Calculated properties

| compound | space group | system | functional | remark | ΔE<sub>f</sub> [eV] |
|---|---|---|---|---|---|
| Fe8Pt3Ni | Pmmm | neutral Ni vacancy, 48-atom cell, from the pure elements | DFT (PBEsol) | - | 2.02 |
| tetragonal Co1 Er1 Ga5 | P4/mmm | neutral missing Ga atom (v<sub>Ga</sub>) (12-fold site), 28-atom simulation cell, with respect to the elemental phases | r2SCAN meta-GGA | doubtful: it includes the strain energy of another functional's geometry | 1.54 |
| trigonal C1 Sc1 Sn1 Zr1 | P-3m1 | neutral missing C atom (v<sub>C</sub>) (next to 6 Zr), 32-atom simulation cell, with respect to the elemental phases | HSE06 hybrid DFT | doubtful: it includes the strain energy of another functional's geometry | 3.33 |
| orthorhombic ordered PbS<sub>0.75</sub>Se<sub>0.25</sub> | Pmmm | neutral native Pb interstitial (Pb<sub>i</sub>), 32-atom simulation cell, with respect to the elemental phases | rVV10 | - | 2.69 |
| monoclinic Ga5 In1 P6 | Pm | neutral Li interstitial defect (Li<sub>i</sub>), 24-atom simulation cell, with respect to the elemental phases | HSE06 hybrid DFT | doubtful: it includes the strain energy of another functional's geometry | 0.87 |
| MgHfPtZn | F-43m | neutral N interstitial, 32-atom cell, from the pure elements | DFT-LDA | doubtful: it includes the strain energy of another functional's geometry | -1.72 |
| cubic Pd2 Sc1 Y1 | Fm-3m | neutral Y antisite on the Sc site (Y<sub>Sc</sub>), 32-atom simulation cell, with respect to the elemental phases | HSE06 hybrid DFT | doubtful: it includes the strain energy of another functional's geometry | 0.03 |
| rhombohedral Ag1 Ni2 Pd1 Sc4 | R-3m | neutral missing Ni atom (v<sub>Ni</sub>), 32-atom simulation cell, with respect to the elemental phases | r2SCAN meta-GGA | - | 1.31 |
| orthorhombic C1 Si4 | Imm2 | neutral missing Si atom (v<sub>Si</sub>) (site 3 of 5), 30-atom simulation cell, C-rich chemical potentials | OFR2 | doubtful: it includes the strain energy of another functional's geometry | 1.57 |
| tetragonal Ag1 Ga6 La1 | P4/mmm | neutral missing La atom (v<sub>La</sub>), 32-atom simulation cell, with respect to the elemental phases | PET-MAD-S 1.6 (machine-learned potential) | - | 3.52 |
| trigonal Nb1 S3 Se1 W1 | P3m1 | neutral missing Se atom (v<sub>Se</sub>) (site 1 of 2), 48-atom simulation cell, with respect to the elemental phases | r2SCAN meta-GGA | doubtful: it includes the strain energy of another functional's geometry | 3.06 |
| orthorhombic ordered Sn<sub>0.125</sub>Ge<sub>0.875</sub>Se<sub>0.875</sub>Te<sub>0.125</sub> | Pmm2 | neutral missing Se atom (v<sub>Se</sub>) (site 1 of 5), 32-atom simulation cell, with respect to the elemental phases | r2SCAN+SOC | doubtful: it includes the strain energy of another functional's geometry | 2.90 |
| hexagonal Si3 Ti2 | P6<sub>3</sub>/mmc | neutral missing Ti atom (v<sub>Ti</sub>), 40-atom simulation cell, Si-rich chemical potentials | DFT (PBEsol) | - | 2.12 |
| monoclinic ordered In<sub>0.125</sub>Ga<sub>0.875</sub>As<sub>0.375</sub>Sb<sub>0.625</sub> | Pm | neutral missing As atom (v<sub>As</sub>) (site 2 of 3), 32-atom simulation cell, with respect to the elemental phases | PET-OMat-S (machine-learned potential) | - | 2.23 |
| tetragonal Ag1 La1 O1 Se1 | P4/nmm | neutral missing Ag atom (v<sub>Ag</sub>), 32-atom simulation cell, with respect to the elemental phases | r2SCAN+rVV10 | - | 0.80 |
| Br2 S2 Zr1 | - | neutral missing S atom (v<sub>S</sub>) (site 1 of 2) in a sheet, 30-atom simulation cell, with respect to the elemental phases | SevenNet-l3i5 (machine-learned potential) | - | 0.35 |
| triclinic Cd1 Pb3 S1 Se3 | P1 | neutral Se antisite on the S site (Se<sub>S</sub>), 32-atom simulation cell, with respect to the elemental phases | DFT (PBEsol) | - | 0.04 |
| trigonal Ba1 Cu2 Ge1 S4 | P3<sub>1</sub>21 | neutral missing S atom (v<sub>S</sub>) (site 2 of 2), 24-atom simulation cell, with respect to the elemental phases | rev-vdW-DF2 | doubtful: it includes the strain energy of another functional's geometry | 2.00 |
| trigonal F6 Hg1 Li1 Rb1 | P312 | neutral native Li interstitial (Li<sub>i</sub>), 27-atom simulation cell, with respect to the elemental phases | PET-MAD-S 1.6 (machine-learned potential) | - | -6.12 |
| Cu2Te | C2/m | neutral Te interstitial, 24-atom cell, Cu-rich | r2SCAN+D3(BJ)-ATM | doubtful: it includes the strain energy of another functional's geometry | 2.27 |
| trigonal ordered GaAs<sub>0.875</sub>Sb<sub>0.125</sub> | P3m1 | neutral missing As atom (v<sub>As</sub>) (site 5 of 7), 48-atom simulation cell, with respect to the elemental phases | r2SCAN meta-GGA | doubtful | 3.53 |
| monoclinic C3 N2 Ti8 | C2/m | neutral missing Ti atom (v<sub>Ti</sub>) (next to 2 C and 1 N), 26-atom simulation cell, with respect to the elemental phases | MS1 | doubtful: it includes the strain energy of another functional's geometry | 3.87 |
| trigonal Cu4 Sc3 Sn2 | P31m | neutral Sn antisite on the Sc site (Sn<sub>Sc</sub>), 27-atom simulation cell, with respect to the elemental phases | PET-OMAD-S (machine-learned potential) | - | 1.77 |
| SrSbAsO6 | P312 | neutral F interstitial, 27-atom cell, from the pure elements | DFT (PBEsol) | - | 0.09 |
| cubic Cl6 Fr2 In1 Li1 | Fm-3m | neutral Kr interstitial defect (Kr<sub>i</sub>), 40-atom simulation cell, with respect to the elemental phases | PET-MAD-S 1.6 (machine-learned potential) | - | 3.07 |
| α-Y<sub>2</sub>Si<sub>2</sub>O<sub>7</sub> | - | neutral missing O atom (v<sub>O</sub>) (site 10 of 14), 44-atom simulation cell, with respect to the elemental phases | DFT-LDA | doubtful: it includes the strain energy of another functional's geometry | 6.33 |
| monoclinic Ge3 Si2 Sn1 | Pm | neutral Ge antisite on the Si site (Ge<sub>Si</sub>) (site 2 of 4), 24-atom simulation cell, with respect to the elemental phases | HSE06 hybrid DFT | doubtful: it includes the strain energy of another functional's geometry | -0.03 |
| tetragonal N5 Ti2 V1 Zr2 | I4mm | neutral missing N atom (Va<sub>N</sub>) (next to 2 Ti and 4 Zr), 50-atom simulation cell, with respect to the elemental phases | SG4 | doubtful: it includes the strain energy of another functional's geometry | 2.79 |
| hexagonal As1 Co1 Ni1 | P-62m | neutral missing Co atom (v<sub>Co</sub>), 27-atom simulation cell, with respect to the elemental phases | SevenNet-0 (machine-learned potential) | doubtful: it relaxed to a cell whose proportions differ from the given one's by over 8% | -0.09 |
| hexagonal Ca1 Ga1 Pt1 | P-6m2 | neutral missing Ca atom (v<sub>Ca</sub>), 36-atom simulation cell, with respect to the elemental phases | DFT (PBEsol) | - | 3.08 |
| orthorhombic Al1 In1 Zn1 Zr1 | Pmmm | neutral In antisite on the Al site (In<sub>Al</sub>), 32-atom simulation cell, with respect to the elemental phases | PET-OMat-S (machine-learned potential) | - | 0.40 |
| TiV3O8 | Pm | neutral O vacancy (site 4 of 8), 24-atom cell, from the pure elements | r2SCAN+rVV10 | doubtful: it includes the strain energy of another functional's geometry | 4.67 |